Compound & Case & Functional & Remark & Result \\
\hline
hydroxylated monoclinic HfO2(-111), with 2.3 terminal OH and 2.3 bridging OH per nm² & reaction O-H* + MoO2Cl2 → O-MoO2Cl* + HCl at a full inhibitor layer of (dimethylamino)trimethylsilane (bound by SiMe3(NMe2) + H* → SiC3H9* + C2H7N; 3.1 per nm²), 1.31 nm² cell & ωB97M-V//r²SCAN+rVV10 & not checked against measurements & overall energy change of reaction from isolated reactants to isolated products 1.39 eV \\
TiN (100), bare & reaction 2 C8H17S* → C16H34S* + S* at a full inhibitor layer of 1-octanethiol (bound by OctSH → C8H17S* + ½ H2; 5.6 per nm²), in-plane cell area 1.78 nm² & optB88-vdW//r²SCAN+rVV10 & r2SCAN+rVV10 missed its lab check on layers' densities and losses; other bonds change too; the products may lie far above their lowest places & reaction energy excluding product desorption 0.77 eV \\
Si(110), with one H on each top Si atom & reaction Ge2H6 → GeH2(GeH3)* + H* (opening one of the surface's Si-Si bonds), 1.25 nm² cell & rev-vdW-DF2//r²SCAN+rVV10 & not checked against measurements; other bonds change too & reaction energy with the products still adsorbed, referenced to the separated reactants 0.61 eV \\
clean (110) surface of tungsten & reaction C6H9* + H2 → BuCCH + H* at a full inhibitor layer of 1-hexyne (bound by BuCCH → C6H9* + ½ H2; 5.4 per nm²), in-plane cell area 1.48 nm² & RPBE//r²SCAN+rVV10 & r2SCAN+rVV10 missed its lab check on layers' densities and losses & reaction energy with the products still adsorbed, referenced to the separated reactants -0.82 eV; overall energy change of reaction from isolated reactants to isolated products 0.77 eV; energy of the separated products relative to the separated reactants, with surface annealing 0.55 eV; desorption energy E$_{des}$ of the gas-phase product 1.60 eV \\
amorphous SiO2 with 4.1 OH per nm² & reaction Ru(tmm)(CO)3 → Ru(tmm)(CO)2* + CO (Ru(tmm)(CO)3 = tricarbonyl(trimethylenemethane)ruthenium) at a full inhibitor layer of 1,3-diisopropylimidazol-2-ylidene (bound by IiPr + H* → C9H17N2*; 0.7 per nm²), 1.45 nm² cell & ωB97M-V//r²SCAN+rVV10 & not checked against measurements; one patch of a glass that a learned potential made; the slab has a lower form & reaction energy with the products still adsorbed, referenced to the separated reactants -0.02 eV; overall energy change of reaction from isolated reactants to isolated products 0.27 eV \\
clean (111) surface of copper & reaction [C6H6N]* + Hf(MeCp)2Me2 → Me* + [C6H6N]Hf(MeCp)2Me (Hf(MeCp)2Me2 = dimethylbis(methylcyclopentadienyl)hafnium) at a full inhibitor layer of aniline (bound by aniline → C6H6N* + ½ H2; 5.4 per nm²), less one molecule per cell,, in-plane cell area 1.48 nm² & optB88-vdW//r²SCAN+rVV10 & not checked against measurements; a surface atom is drawn up, over an unknown barrier & reaction energy with the products still adsorbed, referenced to the separated reactants 0.62 eV; overall energy change of reaction from isolated reactants to isolated products 1.88 eV \\
model native oxide of Mo: a-MoO$_3$, 4.1 OH nm⁻² & reaction O-H* + Mo(C6H6)2 → O-Mo(C6H6)(C6H6·H)*, in-plane cell area 1.46 nm² & r²SCAN+rVV10 & not checked against measurements; a structure isn't fully relaxed; one patch of a glass that a learned potential made & reaction energy with the products still adsorbed, referenced to the separated reactants -2.13 eV \\
amorphous Al2O3 with 7.2 F per nm² & reaction HfCl4 → HfCl3* + Cl* at a full inhibitor layer of (dimethylamino)trimethylsilane (bound by SiMe3(NMe2) → SiMe3(NMe2)*; 0.9 per nm²), 1.11 nm² cell & optB88-vdW//r²SCAN+rVV10 & not checked against measurements; one patch of a glass that a learned potential made; the slab has a lower form & reaction energy with the products still adsorbed, referenced to the separated reactants -1.37 eV \\